Simulation summary

compound	symmetry	functional	K0 [GPa]
HfTiMnPd	P4mm	HSE06 hybrid DFT	173
Cs3AuI2	I4/mmm	DFT (PBEsol)	10
BaV2As2O11	R-3m	MACE-MPA-0 (machine-learned potential)	68
Cu2HgSiSeTe3	Cm	PET-OMAD-S (machine-learned potential)	55
NbW3CN3	Amm2	MACE-MPA-0 (machine-learned potential)	377
Mg3BN3	P4/mmm	MACE-MPA-0 (machine-learned potential)	92
Mg2Ti2Pd	I4/mmm	DFT (PBEsol)	80
La7GaO12	P1	r2SCAN meta-GGA	103